First-principles data

Compound & Symmetry & Case & Theory & Remark & Result \\
\hline
orthorhombic Mo1 Ti1 & Cmmm & -2.4% [010] uniaxial strain & PBEsol+SOC & - & density of states within about 0.2 eV of the Fermi level 1.294 states/eV per atom; mean Fermi velocity 4.207 10⁵ m/s \\
NaDyS2 & R-3m & - & MS2 & - & density of states within about 0.2 eV of the Fermi level 0.666 states/eV per atom; mean Fermi velocity 0.867 10⁵ m/s; spin polarisation near the Fermi level -83.41 %; largest spin moment on one atom 4.715 μB \\
ZnFeO2 & P4/mmm & - & PBE & - & density of states within about 0.2 eV of the Fermi level 0.457 states/eV per atom; mean Fermi velocity 3.959 10⁵ m/s; spin polarisation near the Fermi level -55.27 %; largest spin moment on one atom 2.689 μB \\
trigonal Mo1 Re1 S3 Se1 & P3m1 & (0001) in-plane biaxial strain of -3%, no out-of-plane cell relaxation & PBE+D3(BJ) & - & density of states within about 0.2 eV of the Fermi level 0.271 states/eV per atom; energy relative to the unstrained cell 23.36 meV/atom; mean in-plane stress, positive in tension -7.995 GPa \\
tetragonal Cl6 Cr1 Mn1 Tl2 & P4/mmm & -3% [100] uniaxial strain & PBE & - & density of states within about 0.2 eV of the Fermi level 0.100 states/eV per atom; spin polarisation near the Fermi level 91.86 %; largest spin moment on one atom 4.333 μB; energy relative to the unstrained cell 4.497 meV/atom; uniaxial stress, positive in tension -1.801 GPa \\
monoclinic C2 Co3 Ni1 & Pm & (001)-plane biaxial strain: -1.2% & SCAN & - & density of states within about 0.2 eV of the Fermi level 0.560 states/eV per atom \\
tetragonal As1 Na1 & P4/mmm & - & PBEsol & - & density of states within about 0.2 eV of the Fermi level 0.343 states/eV per atom \\
rhombohedral In2 P1 Sb1 & R3m & +2.4% [1$\bar{1}$00] uniaxial strain, lateral dimensions fixed & PBE & - & density of states within about 0.2 eV of the Fermi level 0.062 states/eV per atom; energy relative to the unstrained cell 4.155 meV/atom; uniaxial stress, positive in tension 1.754 GPa \\
tetragonal Ge1 Si1 V2 Zr2 & P4mm & - & PBEsol & - & density of states within about 0.2 eV of the Fermi level 0.476 states/eV per atom \\
rhombohedral As2 Na1 Sn2 & R$\bar{3}$m & -1.2% [1$\bar{1}$00] uniaxial strain & PW91 & - & density of states within about 0.2 eV of the Fermi level 0.328 states/eV per atom; energy relative to the unstrained cell 0.645 meV/atom; uniaxial stress, positive in tension -0.677 GPa \\
InTaO2S2 & Cmmm & - & PBE & doubtful & density of states within about 0.2 eV of the Fermi level 0.169 states/eV per atom \\
trigonal C3 Ge1 Hf3 Sn1 & P3m1 & - & WC & - & density of states within about 0.2 eV of the Fermi level 0.278 states/eV per atom \\
orthorhombic Au1 Mn3 Zn2 & Cmmm & - & WC & - & density of states within about 0.2 eV of the Fermi level 0.856 states/eV per atom; spin polarisation near the Fermi level -57.44 %; largest spin moment on one atom 3.263 μB \\
VNiGe2Si2 & F222 & - & r²SCAN & - & density of states within about 0.2 eV of the Fermi level 0.719 states/eV per atom \\
B2 MgLa & Pm$\bar{3}$m & - & PBEsol & - & density of states within about 0.2 eV of the Fermi level 0.982 states/eV per atom; mean Fermi velocity 3.737 10⁵ m/s; Drude plasma energy (mean over directions) 3.819 eV; resistivity times mean free path, ρλ (mean over directions) 14.49 10⁻¹⁶ Ω m² \\
cubic Hf1 Mo2 & Fd$\bar{3}$m & +0.5% [110] uniaxial strain & PBEsol & - & density of states within about 0.2 eV of the Fermi level 0.519 states/eV per atom; energy relative to the unstrained cell 0.257 meV/atom; uniaxial stress, positive in tension 1.012 GPa \\